Simulation summary

Within B1WC, thortveitite (scandium disilicate) is found to have a calculated lowest direct band-gap energy E_dir of 6.307 eV.
In3N4Sc [P-43m, cubic] was studied in r2SCAN, where its ΔE_f equals -0.52 eV/atom.
AgAs [P-3m1, trigonal] was studied in PBEsol, where its bulk resistivity × MFP, basal plane equals 12.86 10⁻¹⁶ Ω m² and its ρλ along the c-axis equals 12.69 10⁻¹⁶ Ω m².
Within r2SCAN, AlInMgS2Se2 [C2, monoclinic] is found to have a ΔE_f of -1.14 eV/atom.
BiBr4HgSnTl [Cm, monoclinic] was studied in r²SCAN+D3(BJ) (remark: doubtful), where its m_e* equals 0.33 m_0.
half-Heusler GePdTi was studied in HSE06, where its calculated lowest direct band-gap energy E_dir equals 2.057 eV.
Within r²SCAN+rVV10+SOC, 2H-vanadium disulfide is found to have an electronic density of states near the Fermi level (within about 0.2 eV) of 0.157 states/eV per atom, a max. atomic spin moment m_s of 1.006 μ_B and a max. abs. orbital moment on a single atom of 0.007 μ_B.
Within r²SCAN+SOC, AcNa2ScSe4 [P2/m, monoclinic] is found to have a calculated E_g of 1.89 eV.
Ga2Ir3Zr2 [R-3m, rhombohedral] was studied in optB88-vdW, where its calculated E_g equals 0.00 eV.
Within HSE06, Sb2SeY3 [P-3m1, trigonal] is found to have a calculated E_g of 0.00 eV.
Within PET-OMat-S (machine-learned potential), LiIn2AsS2 [I-4m2] (remark: without LO-TO splitting) is found to have a highest Γ-point phonon frequency of 338 cm⁻¹.
CdMg2O5Zn2 [R-3m, rhombohedral] (uniaxial strain ε = -0.75% along [1-100]) was studied in PBEsol (remark: without LO-TO splitting), where its highest Γ-point phonon frequency equals 603 cm⁻¹.
Within r2SCAN, AsB2In2P3 [Pm, monoclinic] (remark: doubtful: the gap is so narrow that the bands may be inverted) is found to have an orientationally averaged effective hole mass (harmonic average) of 0.316 m_0.
C2Cu2N2OS [Pm, monoclinic] was studied in DD-r²SCANH, where its calculated E_g equals 4.03 eV.
Cu5Ir2 [C2/m, monoclinic] was studied in PET-OMAD-S (machine-learned potential), where its incompressibility equals 204 GPa.
Within r²SCAN+SOC, manganese aluminum [Pm-3m, cubic] ((110) biaxial strain, ε = +1.6%) is found to have a calculated E_g of 0.00 eV.
KLiMgTe2 [I-4m2, tetragonal] was studied in N12-SX, where its m_e* equals 0.22 m_0.
Within LDA, Ag2HgS2SiTe2 [Fmm2, orthorhombic] is found to have a ΔE_f of -0.21 eV/atom.
Within rev-vdW-DF2, CdPd3 [Pm-3m, cubic] (remark: without LO-TO splitting) is found to have a highest Γ-point phonon frequency of 203 cm⁻¹.
Within PET-MAD-S 1.6 (machine-learned potential), GeHgIn2Sr [I4mm, tetragonal] is found to have a lowest optical phonon frequency at Γ (imaginary shown as negative) of 32.35 cm⁻¹.
Br2SiY2 [R-3m, rhombohedral] was studied in r²SCAN+D3(BJ), where its lowest optical phonon frequency at Γ (imaginary shown as negative) equals 76.05 cm⁻¹.
MgS3Te2Zn4 [Imm2, orthorhombic] was studied in PBEsol, where its polycrystalline transverse sound velocity equals 2.311 km/s and its elastic Debye temperature θ_D equals 270.2 K.
Within HSE06, Cu3Si2 [R-3m, rhombohedral] is found to have an electronic density of states near the Fermi level (within about 0.2 eV) of 0.236 states/eV per atom.
Mo4Ru3W [P4/mmm, tetragonal] (in the unit cell of Ti4WRu3) was studied in mBEEF, where its electronic density of states near the Fermi level (within about 0.2 eV) equals 1.499 states/eV per atom.